Simulation summary

| Formula | Space group | Theory | Mean interband ε″ (800–2500 nm) |
|---|---|---|---|
| Ti3WMn2 | #123 | r2SCAN | 46 |
| Ca4Ga3Sn | #25 | r2SCAN | 17 |